DFT results

1. hafnium carbide Hf2C in Fd-3m, no. 227, dilute Sn impurity: DFT-r2SCAN (remark: it replaces Hf) heat of solution ΔH_sol at the solubility limit 4.27 eV, ΔV -1.1 Å³ per solute atom
2. CuAu-I ordered In0.5Ga0.5As in P-4m2, no. 115, hydrogen at an interstitial site, an ordered alloy: DFT-HSE06 (remark: shallow levels aren't counted) sole stable charge state q 1 e
3. tellurite (tellurium dioxide), (106) surface plane, terminated by 0.5 O (out of TeO) over Te0.5O0.5 (out of TeO2), half a layer of O, 0.5 O (out of TeO2), 0.5 Te (out of TeO), half a layer of TeO, half a layer of TeO2, half a layer of O, half a layer of O, half a layer of TeO2, half a layer of TeO, Te0.5O (out of TeO), TeO1.5 (out of TeO2), O, half a layer of O, Te0.5O1.5 (out of TeO2), TeO0.5 (out of TeO) and TeO: r2SCAN+rVV10 vertical relaxation of surface oxygen (negative towards the centre of the slab) -0.04 Å
4. orthorhombic lanthanum lutetium oxide, oxygen monovacancy, site 4c at 0.45 0.25 0.62: r2SCAN with HSE06 band edges (remark: further charges may be stable) no. of unpaired electrons for defect charge +2 0.00, no. of unpaired electrons for defect charge +1 1, no. of unpaired electrons for defect charge 0 0.00, no. of unpaired electrons for defect charge -2 2